First-principles data

Task: estimate the r²SCAN result for the Au_Nb defect in Nb₂GaC MAX phase (1 in 16).
Answer: substitution energy 3.29 eV